Simulation summary

Task: estimate the DFT-PBEsol result for Zn-site Hg (Hg_{Zn}) in Pd8Zn2P (P4/mmm) (1/8 substitution).
Answer: ΔE_sub 0.65 eV

Task: estimate the SevenNet-l3i5 (machine-learned potential) result for a neutral Ge vacancy (4-fold site) in Sr2Cu4InGe3 (P-4m2) (30-atom cell, from the pure elements).
Answer: ΔEf 1.13 eV

Q: What does hybrid DFT (HSE06) give for the (110) surface of Ta2CN (Cmc21) (4.1 Å film)?
A: The computed energy gap is 0.00 eV.

Task: estimate the hybrid DFT (HSE06) result for SrLaCuSe3(010) surface (P2_1/m) (6.2 Å slab).
Answer: ⟨dNN⟩ 2.647 Å, slab thickness between the outermost nuclei 5.398 Å and shortest interatomic distance 2.380 Å

Q: What does HSE06+D3(BJ) give for a neutral vacant Cl site (Va_{Cl}) (site 1 of 2) in RuCl2Br (Cc) (simulation box of 32 atoms)?
A: The density of states N(E) averaged over approximately EF ± 0.4 eV is 0.291 states/eV per atom.

Q: What does r2SCAN+SOC give for TlAuI6 (C2/m) (remark: doubtful)?
A: The harmonic average of the effective mass of holes over crystal directions is 1.300 mₑ.

Q: What does BEEF-vdW give for a neutral vacant Ge site (Va_{Ge}) (site 2 of 3) in Y2Cu3GaGe4 (P-4m2) (30-atom supercell, elemental reference states) (remark: doubtful: it includes the strain energy of another functional's geometry)?
A: The ΔEf is 0.43 eV.

Q: What does N12 give for Mg5ZnGa6(001) surface (Immm) (19.0 Å slab) (remark: doubtful: it includes the strain energy of another functional's geometry)?
A: The surface energy per unit area is 0.87 J/m^2.